Task: estimate the AM05 result for TaRu₃ [P6₃/mmc].
Answer: density of states within about 0.2 eV of the Fermi energy 1.222 states/eV per atom